[r²SCAN+D4] monoclinic NbBr₄ (space group #9): ΔH_f = -1.02 eV/atom
[PBE0] orthorhombic Sc₂O₂(SO₄) (space group #23): ΔH_f = -2.69 eV/atom
[DFT (PBE)] Y2Ta7Os3B8 (space group Pmmm), no spin: ΔH_f = -0.61 eV/atom
[r2SCAN meta-GGA] triclinic LiWO₂ (space group #2): ΔH_f = -1.96 eV/atom